[r2SCAN meta-GGA] amorphous InGaZnO4 (cooled at 3 K/ps), In atom (bonded to 6 O; 3.15 Å from the defect) at interstitial H (charge -1; as a hydroxyl; nearest metals Ga at 2.4 Å, Ga at 2.4 Å, Zn at 2.5 Å, In at 3.1 Å and In at 3.2 Å) (remark: not checked against measurements; a learned potential made the glass; metals trap two of the electrons, and in HSE06 such forms are almost never as stable as charge +1; includes a lasting rearrangement of the glass; without the cell's charged background, about 0.2 eV higher per unit of positive charge; with the core hole its sign may differ): ΔEB(In 1s, initial state) with respect to the pristine-film In average = 0.02 eV, initial-state contribution to the In 1s binding energy shift, referenced to the same atom with no defect present = -0.10 eV